Calculated properties

amorphous InGaZnO4 of low density (5.53 g/cm³), O atom (neighbours Ga at 1.83 Å (which has 4 O), Zn at 1.93 Å (4 O), Zn at 1.94 Å (4 O); 2.43 Å from the defect) at interstitial H (charge -1; as H on metal; nearest metals Ga at 1.6 Å, In at 2.5 Å, In at 2.5 Å, Zn at 2.6 Å and Ga at 2.6 Å) / HSE06 on r2SCAN geometries (remark: such values missed their lab check; a learned potential made the glass; usually not the lowest form at this charge; the sign means little, as η is near 1) / C_Q(¹⁷O) -4.59 MHz / quadrupolar asymmetry parameter η$_Q$ 0.91